{"formula": "gaseous NClBr2⁻", "case": "doublet, anion of: dibromochloroamine", "xc": "ωB97X-D3(BJ)", "N–Cl interatomic distance [Å]": 1.720, "min. N-Br distance (centre to ligand) [Å]": 1.889, "longest N–Br distance from the central atom to a ligand [Å]": 2.671, "Br–N–Br valence angle [deg]": 103, "min ∠Br-N-Cl [deg]": 104, "maximum Br–N–Cl valence angle [deg]": 108}